First-principles data

According to r2SCAN, Er3Ga8Rh3 [Immm, No. 71] has a ρλ along the worst axis of 29.9 ×10⁻¹⁶ Ω m².
At the r2SCAN level, Hf2SnZn2 [Cmmm, No. 65] shows a ρλ along the worst axis of 19.3 ×10⁻¹⁶ Ω m².